| compound | space group | observed | theory | remark | result |
|---|---|---|---|---|---|
| AuZr2O2 | I4/mmm | - | r²SCAN | - | Au-5d N(EF) per eV per Au atom 0.060; Zr-4d N(EF) per eV per Zr atom 0.85; O-2p N(EF) per eV per O atom 0.071 |
| NbWPd | P4/nmm | - | r²SCAN | - | elastic constant C11 338 GPa; elastic constant C12 207 GPa; elastic constant C13 177 GPa; elastic constant C33 315 GPa; elastic constant C44 93.2 GPa; elastic constant C66 103 GPa |
| TiCuGeSi | P4/nmm | - | r²SCAN | - | bulk modulus 135 GPa |
| La2In2Si | Cmcm | - | r²SCAN | - | In 5p orbital occupancy per atom 2.1; band center ε_5p − EF of occupied In states -2.49 eV; Si 3p orbital occupancy per atom 2.9; band center ε_3p − EF of occupied Si states -2.20 eV |
| KLiSi2O5 | P2_1 | - | HSE | - | computed electronic band gap 6.64 eV |
| LiAlP2Se6 | C2 | - | r2SCAN+rVV10 | - | average Li Bader charge 0.89 e; average Al Bader charge 2.20 e; average P Bader charge 0.40 e; average Se Bader charge -0.65 e |
| Ba3Zn2Ga9 | Immm | - | r²SCAN | - | unscreened free-carrier plasma energy ħω_p 3.76 eV; smallest eigenvalue of the unscreened plasma frequency tensor 3.07 eV; position of the lowest plasmon resonance 11.84 eV; localized surface plasmon resonance quality factor −ε1/ε2 at 633 nm 0.28; absorptance averaged over the solar spectrum in the opaque limit 35 %; T_lum (film thickness 10 nm) 19 % |
| CaYAgGe | F-43m | - | r²SCAN | - | DOS(EF) 0.34 per eV per atom |
| Zr4Cu3 | I4/mmm | - | r²SCAN | - | wavelength of the dip in reflectivity 740 nm; R at the reflectance dip 53 % |
| Sc8CS4 | R-3m | - | r²SCAN | - | V/N 19.0 Å3/atom |
| Hg2P3Br | Pbcn | - | r²SCAN | - | elastic constant C11 80.6 GPa; elastic constant C12 36.4 GPa; elastic constant C13 42.9 GPa; elastic constant C22 60.9 GPa; elastic constant C23 37.5 GPa; elastic constant C33 86.8 GPa |
| Ca4MnFe3Si10O30 | P1 | - | HSE | - | computed smallest direct band-gap energy Eg,dir 2.23 eV |
| titanium tetrafluoride | P-1 | - | r2SCAN+rVV10 | - | elastic constant C11 72.0 GPa; elastic constant C12 3.7 GPa; elastic constant C13 17.4 GPa; elastic constant C22 29.4 GPa; elastic constant C23 8.2 GPa; elastic constant C33 30.5 GPa |
| sodium sulfate-II | - | Na2SO4 (thenardite, Fddd): formation enthalpy = -1387 kJ/mol | r²SCAN | - | formation energy -1.96 eV atom⁻¹ |
| Na4EuGe2S6 | C2 | - | HSE | - | computed smallest direct band-gap energy Eg,dir 2.56 eV |
| ScAuZn3 | Imm2 | - | r²SCAN | - | L* value 79; a* (CIELAB colour) 3; b* value -3; chroma in the CIE L*a*b* colour space 4 |
| Cs2PmUSe4 | P2/m | - | r2SCAN+rVV10 | 4f levels left out | total moment (4f moments not included) 3 μB per formula unit; magnetic polarization J with 4f moments omitted 0.13 T; percent spin polarization at the Fermi level excluding 4f moments 98 |
| elpasolite Cs2NaCeBr6 | - | - | r2SCAN+U | - | μ0M 0.030 T |
| SrCa2Zn6 | P6/mmm | - | r²SCAN | - | modulus of elasticity in shear 19.6 GPa; Young modulus 51.0 GPa; Poisson coefficient 0.30; density 4.56 g cm⁻³; inverse volume compressibility 40.5 GPa; universal anisotropy index A^U 0.47 |
| β-pentalithium aluminate | - | - | r²SCAN | - | Vzz at the Al nucleus 0.87 ×10²¹ V/m²; asymmetry parameter η of the Al EFG tensor 0.63; absolute value of the nuclear quadrupole coupling constant of aluminum 3.09 MHz; highest NQR transition frequency for Al 0.868 MHz |
| Ca2YZn2 | P4/mbm | - | r²SCAN | - | Vzz at the Ca nucleus -1.10 ×10²¹ V/m²; asymmetry parameter η of the Ca EFG tensor 0.42; absolute value of the nuclear quadrupole coupling constant of calcium 1.08 MHz; highest NQR transition frequency for Ca 0.228 MHz; Vzz at the Y nucleus 2.99 ×10²¹ V/m²; asymmetry parameter η of the Y EFG tensor 0.00 |
| CaAuInAl | Cmc2_1 | - | r²SCAN | - | DOS(EF) 0.28 per eV per atom |
| orthorhombic copper germanium selenide | - | - | r²SCAN | - | elastic constant C44 41.9 GPa; elastic constant C55 40.0 GPa; elastic constant C66 19.3 GPa |
| ScZr4In5 | P4/mmm | - | r²SCAN | - | interband ε2 averaged over 800–2500 nm 20 |